Calculated properties

the reaction Ru(MeCp)2(g) + 17 CH3CH2OH(g) → Ru(s) + 17 CH3CHO(g) + 12 CH4(g) by r²SCAN+rVV10//rev-vdW-DF2 (remark: this method missed its lab check, putting depositions too far uphill) => electronic contribution to the reaction energy 3.05 eV, free energy of reaction, ΔG_r, at 200 °C and a partial pressure of 1 bar for each gas -7.15 eV, free energy of reaction, ΔG_r, at 300 °C and a partial pressure of 1 bar for each gas -8.86 eV, free energy of reaction, ΔG_r, at 400 °C and a partial pressure of 1 bar for each gas -10.56 eV
a single Cu adatom at an A step (with a square microfacet), with Si in every second site of its edge, of Cu(111) by RPBE (remark: the same calculation in r2SCAN+rVV10 missed its lab check on barriers; the added element's arrangement is assumed) => terrace hopping barrier, upper terrace 0.083 eV, barrier to adatom hopping along the ascending step edge, on the lower terrace side 0.377 eV, step-edge crossing barrier for a downward hop, referenced to the adatom at the upper edge 0.161 eV, step-edge (Ehrlich–Schwoebel) barrier for interlayer hopping, descent saddle minus terrace saddle 0.092 eV, step-descent barrier by exchange, from the upper step edge 0.173 eV, Ehrlich–Schwoebel barrier for exchange (step-descent saddle energy minus terrace saddle energy) 0.104 eV